compound, symmetry, case, theory, result
Ba2Sr4Ge3N4, "Ccce, no. 68", (100) surface, r²SCAN, ionization potential 2.34 eV
Ca6Ta7N14, "P6_3/m, no. 176", -, r²SCAN, shear modulus 111 GPa; Young's modulus 281 GPa